Calculated properties

BaNi2Ga2 (space group I4/mmm) by PET-OMat-S (machine-learned potential) → Hill shear modulus 18.71 GPa, Young's modulus E in the Hill approximation 49.45 GPa, elastic stiffness constant C11 91.37 GPa, elastic stiffness constant C12 30.41 GPa, elastic stiffness constant C13 33.11 GPa, elastic stiffness constant C33 52.73 GPa